According to r²SCAN+rVV10, a (10-11) slab of Cu2Ni2Ru (space group R-3m) (8.8 Å film) has a work function of 4.78 eV.
At the PBEsol level, a neutral V-on-Si antisite (10-fold site) in V2WSi6 (space group C222) (36-atom cell) shows a N(E) within ~0.4 eV of E_F of 0.428 states/eV per atom.
At the LDA level, CoCuMgO3 (space group Pmn2_1) (remark: doubtful: it includes the strain energy of another functional's geometry) shows a formation enthalpy of -1.51 eV per atom.
According to r2SCAN, Ga substituting for Cu in L10 AuCu (space group P4/mmm) (1 in 16) (remark: doubtful: the k-mesh, or the interpolation on it, may be too coarse) has an a of 2.925 Å, a lattice parameter c of 3.417 Å and a doped-site bond distance d_avg, averaged over the 12 nearest neighbours of 2.783 Å.
At the SevenNet-l3i5 (machine-learned potential) level, AsBa2OPZn2 (space group Cm) shows an atomic volume of 22.8 Å³ per atom.
According to r²SCAN+D3(BJ), a freestanding sheet of BiSbSeTe2 (space group Cm) (2 layers) (remark: doubtful) has an EA of 4.40 eV.
At the HSE06 level, Cd_Mg in CaMg4Sn3 (space group P4/mmm) (25% Cd) shows a N(E) within ~0.4 eV of E_F of 0.200 states/eV per atom.
At the rVV10 level, a freestanding sheet of ordered Hf0.5Ti0.5S2 (space group C2/m) (1 layer) shows an EA of 5.77 eV.
At the HSE06 level, ordered Ga0.4Al0.6P0.8As0.2 (space group Imm2) shows a formation enthalpy of -0.62 eV per atom.
According to optPBE-vdW, In4GaP5 (space group I-4) (remark: doubtful: it includes the strain energy of another functional's geometry) has a formation enthalpy of -0.25 eV per atom.
According to r²SCAN+SOC, Ge2Ta3 (space group P4/mbm) has a formation enthalpy of -0.33 eV per atom.
According to PBEsol, the (11-20) surface of CaMg2S3 (space group P-3m1) (9.4 Å film) has a calculated minimum direct band gap of 1.853 eV.
At the r2SCAN level, AlPt4Sc2Si (space group Amm2) shows a N(E) within ~0.4 eV of E_F of 0.316 states/eV per atom.
According to HSE06, Cs4GePb3Sb4 (space group Cm) has an atomic volume of 41.8 Å³ per atom.
According to r2SCAN, Si3Sr2 (space group Cmcm) has an atomic volume of 24.6 Å³ per atom.
According to MACE-MPA-0 (machine-learned potential), GePdZr (space group Pnma) has a formation enthalpy of -0.91 eV per atom.